{"compound": "orthorhombic palladium silicide Pd2Si", "space_group": "Pnma", "system": "neutral Pd-on-Si antisite defect, periodic cell with 24 atoms", "method": "DFT (PBE)", "density of states within about 0.4 eV of the Fermi energy [states/eV per atom]": 0.309}
{"compound": "tetragonal lithium cobalt arsenide LiCoAs", "space_group": "P4/nmm", "method": "WC", "density of states within about 0.4 eV of the Fermi energy [states/eV per atom]": 0.660}
{"compound": "trigonal tantalum niobium carbide TaNbC", "space_group": "P3m1", "system": "B-for-C substitution, substitution level 1/9", "method": "AM05", "density of states within about 0.4 eV of the Fermi energy [states/eV per atom]": 0.412}
{"compound": "orthorhombic scandium tantalum hydride ScTaH2", "space_group": "Pmmm", "system": "biaxially strained by -0.75% in the (001) plane (tetragonal {001})", "method": "DFT (r2SCAN)", "density of states within about 0.4 eV of the Fermi energy [states/eV per atom]": 0.314}
{"compound": "hexagonal tantalum molybdenum sulfide TaMoS4", "space_group": "P-6m2", "method": "rev-vdW-DF2", "density of states within about 0.4 eV of the Fermi energy [states/eV per atom]": 0.335}
{"compound": "orthorhombic strontium ruthenium oxide SrRuO3", "space_group": "Cmcm", "system": "neutral vacant Sr site, periodic cell with 30 atoms", "method": "DFT (PBE)", "density of states within about 0.4 eV of the Fermi energy [states/eV per atom]": 0.691}
{"compound": "tetragonal lanthanum cobalt germanide LaCo2Ge2", "space_group": "I4/mmm", "system": "Bi-for-Ge substitution, Bi doping level: 25%", "method": "DFT (PBEsol)", "density of states within about 0.4 eV of the Fermi energy [states/eV per atom]": 0.827, "spin polarization P close to the Fermi level [%]": -0.61, "M_tot per cell [Bohr magnetons]": 3.09, "largest local magnetic moment (spin contribution) [Bohr magnetons]": 0.738}
{"compound": "tetragonal cobalt sulfide Co3S4", "space_group": "I41/amd", "system": "Fe-for-Co substitution (6-fold site), substitution level 1/12", "method": "DFT (r2SCAN)", "remark": "doubtful", "density of states within about 0.4 eV of the Fermi energy [states/eV per atom]": 0.411, "spin polarization P close to the Fermi level [%]": -47.48}